B2GP-PLYP-D3(BJ)//ωB97X-D3(BJ) predicts that the gas-phase ion-pair formation e⁻ + GeH3(OMe) → GeH2(OMe)⁺ + H⁻ + e⁻ (remark: not checked against measurements) has a thermochemical threshold at 0 K of 10.14 eV.
HSE06 hybrid DFT predicts that tetragonal (P42/nmc) ZrO2 with Sm on 18.8% of the cation sites and compensating vacancies on 4.69% of the O sites (stress-free, one quasi-random Zr26Sm6O61 cell) (remark: the same calculation in r2SCAN+rVV10 missed its lab check; the tetragonal cell is distorted, and is tetragonal only on average; the cell is held, and may deform if free; nearer to cubic than to tetragonal) has a mean static relative permittivity at constant strain of 33.0, a smallest principal value of εr^S (static) of 29.3, a median principal value of the static relative permittivity tensor, constant strain of 33.1 and a highest principal static relative permittivity at constant strain of 36.5.
r2SCAN on r2SCAN+rVV10 geometries predicts that a surface Al atom (bonded to 6 Ru and 2 Al, and to O of the adsorbate; 0.1 Å above the adsorbate-free surface's top heavy atom) beside intact adsorbed HCOOH on bare (110) face of RuAl (surface coverage 1.00 nm⁻²) (remark: at best metastable, as a reacted form is lower) has an Al Bader charge (ground state) of 1.93 e and a QTAIM charge of Al in the presence of the core hole, including the hole's charge of 0.73 e.
rev-vdW-DF2 gives an ordered monolayer of the phosphonic acid C10H6F17O3P (R-PO(OH)2 → RPO3H* + H*, R = 1H,1H,2H,2H-perfluorodecyl, H* on a surface anion) on HfO2(-111) (monoclinic, clean surface) (2.29 molecules per square nanometre, with 1 in the computational cell) (remark: this kind of calculation missed its lab check; such tilts were far too large; protons moved, so the layer isn't quite the equation's product) a tail tilt angle θ from the surface normal of 56 deg.
r2SCAN ΔSCF on r2SCAN+rVV10 geometries predicts that a C atom (in C2H3O2; bonded to 2 O and C) of reacted acetic acid (split into C2H3O2 (on Y) and H (on O)) on bare bixbyite Y2O3(111) (coverage 0.52 per nm²) (remark: not checked against measurements; other products may be lower) has a C 1s BE shift due to initial-state effects (ref. C bound to 2 O and C in AcOH vapour) of 0.18 eV.
ωB97X-D3(BJ) predicts that gaseous Rh(allyl)(CO) (name: (allyl)(carbonyl)rhodium) has a minimum Rh–C distance between central atom and ligand of 1.870 angstrom, a longest Rh(center)–C(ligand) distance of 2.194 angstrom and a C-Rh-allyl angle of 130 degrees.
r2SCAN meta-GGA predicts that a Ga atom (bonded to 4 O at 1.80 to 1.87 Å) in non-crystalline Ga-Zn oxide of metal composition Ga:Zn = 1:1 (pristine, quenched model 1) (remark: such values missed their lab check; a learned potential made the glass) has a ⁷¹Ga NMR quadrupolar coupling parameter C_Q of 16.5 MHz and an electric field gradient asymmetry parameter of 0.71.
r2SCAN meta-GGA gives the Al-terminated θ-CuAl2(110) / 4 atomic planes of Mo2N (fcc metal with ordered N in half of its octahedral holes)(001) / Al-terminated θ-CuAl2(110) junction (stack listed bottom to top, 5:6:5 surface unit cells, maximum strain 3.2%, twist between close-packed rows of successive crystals 16° then 16°) (remark: an idealized interface; a lower structure may exist) an interplanar spacing across the interface between Mo2N and the upper CuAl2 of 2.02 angstrom, a nearest-neighbor N-Al distance (shortest) across the upper Mo2N/CuAl2 interface of 2.03 angstrom, a nearest-neighbor N-Cu distance (shortest) across the upper Mo2N/CuAl2 interface of 2.70 angstrom, a nearest-neighbor Mo-Al distance (shortest) across the upper Mo2N/CuAl2 interface of 2.58 angstrom and a nearest-neighbor Mo-Cu distance (shortest) across the upper Mo2N/CuAl2 interface of 2.65 angstrom.
r2SCAN meta-GGA gives a free-standing 1.11 nm thick (111) film of Ir in Fm-3m (5 atomic layers, with 7.8 Cl atoms/nm² adsorbed in an ordered layer on the top face, 300 K, current along [10-1]) (remark: not checked against measurements; the adsorbed atoms are so close that they probably repel and overlap) a ballistic-limit G/W of 21.4 G₀/nm, a ballistic conductance per unit cross-sectional area of 1.49 ×10¹⁵ S/m², a ballistic conductance per unit area relative to bulk of 0.742 and a bulk-normalized conductivity (CRTA, same τ as bulk) of 0.488.
DFT-LDA gives polar Pca2₁ HfO2 containing Mg on 3.12% of cation sites together with compensating O-site vacancies on 1.56% of O sites (Hf31MgO63 SQS (one configuration), (111) film, in-plane strain -2% biaxial, single domain, long axis labelled 1, polarization axis labelled 3 with its sense taken from the fluorite parent) (remark: not checked against measurements) an effective d33 of a film clamped by its substrate, along the film normal of -2.24 pm/V.
DFT-LDA predicts that wurtzite AlN alloyed with In at 16.7% of the cation sites ((0001)-oriented film at +3% biaxial strain, single Al40In8N48 special quasirandom structure) (remark: not checked against measurements) has a longitudinal bulk acoustic wave velocity along the c axis, open circuit of 8.86 km s⁻¹.
r2SCAN on HSE06 geometries predicts that Ga_i in GaN (charge +2, spin 1/2, about C3v symmetry, nucleus: N with 4 Ga at 1.93 to 1.95 Å, 5.85 Å from the atom with the most spin, mean of 3 alike) has a Voronoi spin population of the atom of 0.009 electrons.
LAK on r2SCAN geometries predicts that a Zn atom (bonded to 5 O; to 4 O without the defect; 2.11 Å from the defect) at an O vacancy holding one H (charge +1; as H on metal; the missing O was bonded to 1 In and 3 Zn; nearest metals Zn at 1.9 Å, Zn at 2.0 Å, Zn at 2.1 Å, Zn at 2.7 Å and In at 3.0 Å) in non-crystalline In-Zn oxide of metal composition In:Zn = 1:1 (remark: such values missed their lab check; a learned potential made the glass; includes a lasting rearrangement of the glass) has a ⁶⁷Zn quadrupolar coupling constant C_Q of 35.8 MHz.
ωB97M-V/SMD//B3LYP-D4 gives In–P bond scission in aqueous In(OH)2(H2O)-PH2, a molecular model of InP, by H2O with the aid of NH3 (hydrolysis in 1 M etchant with 3 extra explicit solvent waters) (remark: this method missed its lab check; includes the metal's uptake of water; the metal may hold too few waters) a reactant complex (RC) electronic energy relative to infinitely separated reactants of -88.0 kJ mol⁻¹, an electronic energy of the first transition state relative to the separated reactants (H transfer) of 23.2 kJ/mol, an electronic energy of the intermediate relative to the separated reactants (with the bond whole and no new group other than water on the metal) of -35.2 kJ/mol, a ΔE(TS2, In–P cleavage) relative to separated reactants of -38.6 kJ mol⁻¹ and an Eel(product complex) − Eel(separated reactants) of -37.8 kJ mol⁻¹.
r2SCAN on HSE06 geometries predicts that interstitial N in β-Si3N4 in P63/m (charge 0, spin 1/2, about Cs symmetry, nucleus: N with 1 N at 1.31 Å and 2 Si at 1.68 to 1.83 Å, part of the defect and with the most spin) has a ¹⁴N nuclear quadrupole coupling constant of -3.70 MHz and a Voronoi spin population of the atom of 0.453 electrons.
PBE0-D3(BJ)//ωB97X-D3(BJ) predicts that the gas-phase dissociative ionization e⁻ + ZrCl2(OtBu) → ZrCl2⁺ + OtBu + 2 e⁻ (remark: not checked against measurements) has a thermochemical threshold at 0 K of 12.47 eV.
harmonic transition-state theory on optB88-vdW//rev-vdW-DF2 gives the reaction SiH4* + Cl* → SiH3* + HCl* on Co/Si-terminated CoSi(100) precovered with 8.5 Cl per nm² (1.17 nm² cell) (remark: the same calculation in rev-vdW-DF2 missed its lab check on clean surfaces' barriers; the surface itself rearranges; the barrier may be too high, as the path starts above the reactants' lowest state; the layer rearranges into a higher form than its reference, and a lower one may exist) a common logarithm of the rate constant of the back reaction in s⁻¹ per site, at 300 °C and unit coverages of -7.8.
r2SCAN+rVV10 predicts that enol-form Hacac on the clean Co(0001) surface (molecular adsorbate, areal density 1.19 nm⁻²) has a minimum C-Co distance between adsorbate C and surface Co of 1.97 angstrom, a minimum O-Co distance between adsorbate O and surface Co of 2.06 angstrom, a largest change in C-O bond length on adsorption of 0.106 angstrom, a maximum change in C–C bond length upon adsorption of 0.090 angstrom and a largest change in O-H bond length on adsorption of -0.065 angstrom.
r2SCAN-D4//ωB97X-D3(BJ) predicts that gaseous BH(AsH3) (name: (arsine)hydridoboron) (remark: not checked against measurements; a ground state's spin is unsure; a species has a lower, rearranged form; the neutral has a lower form) has a vertical IE of 7.25 eV, a first adiabatic ionization energy (cation relaxes to a rearranged structure) of 6.56 eV, a VEA of 0.14 eV and an adiabatic electron affinity (AEA) for forming the rearranged anion of 3.61 eV.
r2SCAN meta-GGA gives the Pd_Si–H_i complex in Si (charge 0, C1 symmetry, local vibrational mode: the highest of 2, mainly a stretch of Pd-H) (remark: the neighbours' giving way would lower it by roughly 2%) a single-mode anharmonic fundamental ν01 of 1612 cm⁻¹, an anharmonic wavenumber of the first overtone of 3169 cm⁻¹, an anharmonic fundamental ν01 after H → D isotopic substitution of 1156 cm⁻¹, a frequency ratio r = ω_H/ωD including anharmonicity of 1.395 and a relative frequency shift due to anharmonicity Δν_anh/ν_harm of -3.1 %.
transition-state theory with Eckart tunneling on ωB97M-V//ωB97X-D3(BJ) gives the gas-phase conversion of ScCl3 to Sc(HCOO)Cl2 via protonolysis by HCOOH with release of HCl (remark: this method missed its lab check on rates; in ωB97M-V at 300 °C it's limited by collisions, so only an upper bound; overstated, as the saddle lies below the reactants) a log10 of the per-collision reaction probability at 100 °C in the high-pressure limit of 0.0, a log10 of the per-collision reaction probability at 200 °C in the high-pressure limit of 0.0, a log10 of the per-collision reaction probability at 300 °C in the high-pressure limit of 0.0 and a log10 of the per-collision reaction probability at 400 °C in the high-pressure limit of -0.2.
rev-vdW-DF2 gives the reaction MoO2(acac)2* + O* → MoO2(acac)* + CH3C(O)2CHC(CH3)O* on Mo(110) (acac: acetylacetonate) (remark: the saddle has no imaginary mode on a rigid slab) a dTS(Mo-O), breaking bond of 3.25 angstrom, a length of the forming C-O bond in the transition state of 1.50 angstrom, a net QTAIM charge on the adsorbate in the transition state of -3.80 e and an E_ZPE(TS) − E_ZPE(IS) of -0.03 eV.
r2SCAN+rVV10 predicts that originally adsorbate-free NiSi(010) (space group setting Pnma, shortest cell edge b) after an uptake of 3.5 Br atoms/nm² (simulation cell with a 1.13 nm² cross-section parallel to the surface) (remark: a rebuilt layer, which a real surface needn't reach; the starting surface has a lower form) has a vacuum level relative to the Fermi level of 5.18 eV and a Φ(modified) − Φ(unmodified) of 0.39 eV.
r2SCAN meta-GGA gives a Ga atom (neighbours O at 1.87, 1.95, 1.97, 1.97, 2.11 and 2.29 Å; nearest metal Ga at 2.89 Å; 4.45 Å from the defect) at an O vacancy (charge +1; the missing O was bonded to 1 In and 1 Ga; nearest metals Ga at 1.9 Å, In at 1.9 Å, Ga at 2.7 Å, Zn at 3.0 Å and Ga at 3.6 Å) in amorphous In-Ga-Zn oxide (In:Ga:Zn = 1:4:1) (remark: a learned potential made the glass; this form is never the stable one in HSE06) an atomic s spin population ρs in the PAW sphere of 0.002 electrons, a p component of the local spin magnetization in the PAW sphere of 0.002 electrons and a nd↑ − nd↓ in the atom's PAW sphere of 0.001 electrons.